Computed values

IrCoSi2 (P21), (100) surface, 9.2 Å film by PBE -> work function 4.79 eV